Computed values

## Ba8Mg2In in No. 12
DFT (r2SCAN) results
nearest neighbours (Ba–In): 3.61 Å
nearest neighbours (Ba–Mg): 3.70 Å